First-principles data

We ran r2SCAN on Sc₄ZrPd (P4/mmm, #123) and found that its 450 nm reflectance is 44 %, its 550 nm reflectance is 49 %, its 633 nm reflectance is 56 % and its 650 nm reflectance is 57 %.

When V₃W₃Sn₂ (R32, #155) is calculated with r2SCAN, the 450 nm reflectance is 58 %, the 550 nm reflectance is 58 %, the 633 nm reflectance is 61 % and the 650 nm reflectance is 61 %.